{"compound": "interstitial hydrogen in amorphous indium gallium zinc oxide (In:Ga:Zn = 2:1:2)", "system": "averaged over sites", "method": "HSE06 (relaxed in HSE06)", "remark": "a learned potential made the glass; not checked against measurements; some of its traps are shallow in r2SCAN, and may ionise in a larger cell", "energy as a hydroxyl beside two trapped electrons less that as a hydride (charge -1) [eV]": -0.52}
{"compound": "interstitial H in amorphous Ga-Zn oxide (Ga:Zn = 1:1)", "system": "mean over sites", "method": "DFT-HSE06", "remark": "a learned potential made the glass; not checked against measurements; some of its traps are shallow in r2SCAN, and may ionise in a larger cell", "energy as a hydroxyl beside two trapped electrons less that as a hydride (charge -1) [eV]": -0.16}
{"compound": "interstitial H in amorphous In-Ga-Zn oxide (In:Ga:Zn = 1:3:2)", "system": "mean over sites", "method": "DFT-r2SCAN", "remark": "a learned potential made the glass; not checked against measurements; some of its traps are shallow in r2SCAN, and may ionise in a larger cell", "energy as a hydroxyl beside two trapped electrons less that as a hydride (charge -1) [eV]": -0.31}
{"compound": "interstitial hydrogen in amorphous indium gallium zinc oxide (In:Ga:Zn = 2:3:1)", "system": "averaged over sites", "method": "HISS", "remark": "a learned potential made the glass; not checked against measurements; some of its traps are shallow in r2SCAN, and may ionise in a larger cell", "energy as a hydroxyl beside two trapped electrons less that as a hydride (charge -1) [eV]": -0.22}
{"compound": "interstitial H in amorphous In-Ga-Zn oxide (In:Ga:Zn = 10:1:1)", "system": "mean over sites", "method": "DD-PBE0", "remark": "a learned potential made the glass; not checked against measurements; some of its traps are shallow in r2SCAN, and may ionise in a larger cell", "energy as a hydroxyl beside two trapped electrons less that as a hydride (charge -1) [eV]": -0.36}
{"compound": "hydrogen interstitial (H_i) in amorphous InGaZnO4", "system": "averaged over sites", "method": "DD-PBE0", "remark": "a learned potential made the glass; not checked against measurements; some of its traps are shallow in r2SCAN, and may ionise in a larger cell", "energy as a hydroxyl beside two trapped electrons less that as a hydride (charge -1) [eV]": -0.31}
{"compound": "H_i defect in amorphous In-Zn oxide, cation ratio In:Zn = 1:2", "system": "averaged over sites", "method": "HSE06 (relaxed in HSE06)", "remark": "a learned potential made the glass; not checked against measurements; some of its traps are shallow in r2SCAN, and may ionise in a larger cell", "energy as a hydroxyl beside two trapped electrons less that as a hydride (charge -1) [eV]": -0.28}
{"compound": "H_i defect in amorphous In-Ga oxide, cation ratio In:Ga = 2:1", "system": "averaged over sites", "method": "HSE06 (relaxed in HSE06)", "remark": "a learned potential made the glass; not checked against measurements; some of its traps are shallow in r2SCAN, and may ionise in a larger cell", "energy as a hydroxyl beside two trapped electrons less that as a hydride (charge -1) [eV]": -0.21}